Q: What does r²SCAN give for Pb1 Se4 Sn1 Zn1 [I-4, #82] (-1% uniaxial strain parallel to [001])?
A: The V/N is 31 A^3/atom.

Q: What does PBE give for Ni12 P7 Zr2 [P-6, #174]?
A: The largest local spin magnetic moment μ_spin is 0.000 μB.